Crystal  Symmetry  Functional  V/N [A^3/atom]
Al3 Ca2  Fdd2, no. 43  r2SCAN meta-GGA  24.5